Simulation summary

* SbCoF6 [R-3]: PBEsol frequency of the lowest Γ-point optical mode (negative values denote imaginary frequencies) -29.85 cm-1
* In2AsN [P4/mmm], at 2 gigapascals: PBEsol frequency of the lowest Γ-point optical mode (negative values denote imaginary frequencies) -167.2 cm-1
* WZ indium(III) phosphide, strained +1.5% in shear between [11-20] and [0001]: r2SCAN frequency of the lowest Γ-point optical mode (negative values denote imaginary frequencies) 53.91 cm-1
* Ba3Sb2O8 [R-3m], +2.4% biaxial strain in (0001), no Poisson relaxation: PET-OMat-S (machine-learned potential) frequency of the lowest Γ-point optical mode (negative values denote imaginary frequencies) -74.34 cm-1
* aluminum zinc tin nitride (Al2ZnSnN4) [Pm]: PBEsol frequency of the lowest Γ-point optical mode (negative values denote imaginary frequencies) 109.6 cm-1
* dibarium germanate (Ba2GeO4) [I4/mmm]: r2SCAN frequency of the lowest Γ-point optical mode (negative values denote imaginary frequencies) 104.2 cm-1, average lattice thermal conductivity at 300 K 5.270 W m-1 K-1, κL perpendicular to c at 300 K 6.061 W m-1 K-1, average κL at 300 K (isotopically pure) 5.286 W m-1 K-1
* Pb2ZnSeTe2 [I-4m2]: PET-MAD-S 1.6 (machine-learned potential) frequency of the lowest Γ-point optical mode (negative values denote imaginary frequencies) -35.36 cm-1
* niobium molybdenum nitride (Nb3Mo3N4) [P4mm]: PET-OMat-S (machine-learned potential) frequency of the lowest Γ-point optical mode (negative values denote imaginary frequencies) 80.24 cm-1
* magnesium copper zinc oxide (MgCuZn3O5) [Imm2]: SevenNet-l3i5 (machine-learned potential) frequency of the lowest Γ-point optical mode (negative values denote imaginary frequencies) 76.07 cm-1
* strontium cadmium oxide (SrCd2O3) [Immm], cell parameters taken from SrZn2O3: r²SCAN+D4 frequency of the lowest Γ-point optical mode (negative values denote imaginary frequencies) -212.2 cm-1, average electronic part of the relative permittivity 4.621, n_avg (long-wavelength limit, mean over directions) 2.150
* VPd intermetallic [Pmma]: MACE-MPA-0 (machine-learned potential) frequency of the lowest Γ-point optical mode (negative values denote imaginary frequencies) 66.66 cm-1
* Pd5Ag [P4/mmm]: HISS frequency of the lowest Γ-point optical mode (negative values denote imaginary frequencies) 58.23 cm-1
* cadmium mercury zinc selenide (Cd4HgZnSe6) [P3m1]: r2SCAN frequency of the lowest Γ-point optical mode (negative values denote imaginary frequencies) 18.29 cm-1
* RbCdIrBr4Cl2 [C2], +3.6% biaxial strain in (100), no Poisson relaxation: PBEsol frequency of the lowest Γ-point optical mode (negative values denote imaginary frequencies) 33.87 cm-1, average electronic part of the relative permittivity 3.446, n_avg (long-wavelength limit, mean over directions) 1.857
* CsCdBiCl6 [P312], on the lattice of TlCdBiCl6: r2SCAN frequency of the lowest Γ-point optical mode (negative values denote imaginary frequencies) -27.56 cm-1, average electronic part of the relative permittivity 3.054, n_avg (long-wavelength limit, mean over directions) 1.748, birefringence (ne − no) -0.100
* Ni2Cu3Al3 intermetallic [P-62m]: SevenNet-l3i5 (machine-learned potential) frequency of the lowest Γ-point optical mode (negative values denote imaginary frequencies) 70.79 cm-1